Computed values

Formula; Symmetry; Case; Functional; Result
CuFeRhO4; P4_122, #91; -; r²SCAN+U; "field gradient Vzz (Rh) -2.31 ×10²¹ V/m²; field gradient's asymmetry (Rh) 0.49"
EuCuO2; R-3m, #166; -; r2SCAN meta-GGA; "bulk over shear modulus 3.88; longitudinal sound speed 4.77 km/s; transverse sound speed 2.09 km/s; mean sound speed 2.36 km/s; Debye temperature 277 K; minimum lattice thermal conductivity 0.77 W/(m K)"
V4Mn5Ru; P4/mmm; -; r2SCAN meta-GGA; "states at the Fermi level per eV per atom of its element (V 3d) 0.73; states at the Fermi level per eV per atom of its element (Mn 3d) 0.32; states at the Fermi level per eV per atom of its element (Ru 4d) 0.95"
Ba2PtSb3; Fmmm, #69; -; r²SCAN+rVV10; "interband ε2 (0.5 eV) 25; interband ε2 (0.75 eV) 9.8; interband ε2 (1 eV) 10; interband ε2 (1.25 eV) 12; interband ε2 (1.5 eV) 13; interband ε2 (2 eV) 17"
Ag6SiO4(SO4); I41/amd; -; r²SCAN + spin-orbit coupling; "valence spin splitting 0.00 meV; valence spin splitting coefficient α 0.00 eV Å; conduction spin splitting 0.00 meV; conduction spin splitting coefficient α 0.00 eV Å"
BaAu4Al8Si; P4mm; -; r2SCAN meta-GGA; "elastic constant (C11) 175 GPa; elastic constant (C12) 47.7 GPa; elastic constant (C13) 70.4 GPa; elastic constant (C33) 140 GPa; elastic constant (C44) 56.8 GPa; elastic constant (C66) 38.2 GPa"
RbKPtSe2; Imm2, #44; -; r²SCAN+rVV10; distance to the next valence band 0.63 eV
IrP3O9; Cc, #9; -; r2SCAN meta-GGA; "electrons per atom (filled shells, Ir 5d) 7.0; band centre from the valence band top (filled shells, Ir 5d) -2.04 eV; electrons per atom (filled shells, P 3p) 0.9; band centre from the valence band top (filled shells, P 3p) -7.61 eV; electrons per atom (filled shells, O 2p) 4.7; band centre from the valence band top (filled shells, O 2p) -5.39 eV"
ZrAgGa; P-62m; -; r2SCAN meta-GGA; "interband ε2 (0.5 eV) 46; interband ε2 (0.75 eV) 35; interband ε2 (1 eV) 31; interband ε2 (1.25 eV) 30; interband ε2 (1.5 eV) 28; interband ε2 (2 eV) 23"
Sr2Pt4AuSb3; P-4m2; 121Sb Mössbauer spectrum; r2SCAN meta-GGA; mean isomer shift against InSb 1.41 mm/s
Pb5(AsO4)3Cl; P63/m; -; r2SCAN meta-GGA; "electron density of states mass 1.3 m_e; effective density of conduction states at 300 K 3.6e+19 per cm³; distance to the next conduction band 0.00 eV; hole mass 1.7 m_e; hole density of states mass 2.5 m_e; effective density of valence states at 300 K 1e+20 per cm³"
CaLaFeMoO6; Pc, #7; -; HSE06 hybrid DFT; calculated band gap 1.17 eV
LaNi2Cu9; I4_1/amd, #141; -; r2SCAN meta-GGA; states at the Fermi level 0.48 per eV per atom
MnZrO3; R-3; -; r²SCAN+U; largest spin moment within a sphere 4.23 μB
VWCrRh9; R3m, #160; -; r2SCAN meta-GGA; "states at the Fermi level per eV per atom of its element (V 3d) 0.48; states at the Fermi level per eV per atom of its element (W 5d) 0.38; states at the Fermi level per eV per atom of its element (Cr 3d) 1.23; states at the Fermi level per eV per atom of its element (Rh 4d) 0.64"
PbMgOsO6; P312, #149; -; r2SCAN meta-GGA; "permittivity at 633 nm (ε1) 4.4; permittivity at 633 nm (ε2) 6.0"
LaIr2Si; I41/amd; -; r2SCAN meta-GGA; "unscreened plasma energy of free electrons 2.14 eV; least unscreened plasma energy over polarisations 1.83 eV; lowest plasmon 15.42 eV; sunlight absorbed by an opaque piece 46 %; daylight through a 10 nm film 20 %; width of hyperbolic range 0.00 eV"
MgRh4Zn3; R-3m, #166; -; r2SCAN meta-GGA; "mean Bader basin volume (Mg) 4.9 Å³; mean Bader basin volume (Rh) 17.8 Å³; mean Bader basin volume (Zn) 10.9 Å³"
Sc5Ir4In; P4/mmm; -; r2SCAN meta-GGA; "width of hyperbolic range 0.00 eV; mean interband ε2 from 800 to 2500 nm 47"
Ti2Ni2Ga; P4_2/mnm, #136; -; r2SCAN meta-GGA; "interband ε2 (3 eV) 16; interband ε2 (5 eV) 9.9"
NaMgP; P4/nmm, #129; -; r2SCAN meta-GGA; "hole mass (in the ab plane) 0.98 m_e; hole mass (along c) 2.6 m_e"
Sc4CoGa; C2/c, #15; -; r2SCAN meta-GGA; "nearest neighbours (Sc–Co) 2.63 Å; nearest neighbours (Sc–Ga) 2.90 Å"
CoSn4; P3_121, #152; -; r2SCAN meta-GGA; "reflectance (450 nm) 67 %; reflectance (550 nm) 66 %; reflectance (633 nm) 64 %; reflectance (650 nm) 64 %"
Ca2PbCuF8; P-1, #2; -; r²SCAN+U; volume 14.1 Å³/atom